When Si2H8NO2P (P21/c) is calculated with PBEsol+D3(BJ) (remark: doubtful: it includes the strain energy of another functional's geometry), the energy of formation is -0.5 eV per atom.
We ran M06-SX on TiBrI2 (Ama2) and found that its largest spin moment on one atom is 0.954 μB.
We ran hybrid DFT (HSE06) on CaRhFeAsP (Imm2) (remark: doubtful: it includes the strain energy of another functional's geometry) and found that its energy of formation is -0.6 eV per atom.
When NbSnS2Se2 (P-3m1) ((0001) plane strained biaxially by +1%) is calculated with rev-vdW-DF2, the calculated band gap is 0.0 eV.